Q: What does r²SCAN give for Sb2OSe2 in Cmc21, no. 36?
A: The number of 4p electrons per selenium atom in filled states is 4.5 and the barycentre of the filled part of the Se 4p band referenced to the valence band edge Ev is -2.67 eV.